| compound | symmetry | theory | minimum optical phonon frequency ω_min at the Γ point (imaginary modes negative) [cm^-1] |
|---|---|---|---|
| ScBN2 | R3m | MACE-MPA-0 (machine-learned potential) | -133.5 |
| AgAl7 | P2/m | EAM (force field) | 68.56 |